DFT results

| Formula | Space group | System | Theory | Remark | γ_surf [J/m2] |
|---|---|---|---|---|---|
| (001) monoclinic BeP₂ surface | P2₁/c, monoclinic | d_slab = 3.4 Å | PBEsol+D3(BJ) | doubtful: it includes the strain energy of another functional's geometry | 1.18 |
| (010) monoclinic Mg₃Au₂Zn₄ surface | C2/m, monoclinic | d_slab = 8.5 Å | PET-MAD-S 1.6 (machine-learned potential) | - | 1.06 |
| AgGeSiP3 | Cm | (010) surface, 5.6 Å film | r²SCAN+SOC | doubtful: it includes the strain energy of another functional's geometry | 0.74 |
| (110) monoclinic CsK₄H₅ surface | C2/m, monoclinic | d_slab = 11.5 Å | r²SCAN+SOC | - | 0.32 |
| TaMoO4 | Cmmm | (100) surface, 3.5 Å film | BEEF-vdW | doubtful: it includes the strain energy of another functional's geometry | 1.08 |
| (001) orthorhombic LiLaGe₂ surface | Pnma, orthorhombic | d_slab = 5.4 Å | DFT-r2SCAN | - | 0.96 |
| (010) monoclinic Y₂ScZr₃N₆ surface | C2/m, monoclinic | d_slab = 4.9 Å | PET-OMat-S (machine-learned potential) | - | 2.28 |
| BaAu4As2 | C2/m | (100) surface, 8.0 Å film | DFT-PBEsol | - | 0.41 |
| La2PtGa | P21/m | (010) surface, 8.6 Å film | SG4 | doubtful: it includes the strain energy of another functional's geometry | 1.04 |
| BiTeS2O | P4/nmm | (101) surface, 11.3 Å film | DFT (LDA) | doubtful: it includes the strain energy of another functional's geometry | 0.73 |
| (010) monoclinic CrPd₂Au₆ surface | C2/m, monoclinic | d_slab = 7.9 Å | DFT-PBEsol | not the ground state | 1.48 |
| Y4SeS2 | R-3m | (10-11) surface, 16.6 Å film | DFT-HSE06 | doubtful: it includes the strain energy of another functional's geometry | 1.05 |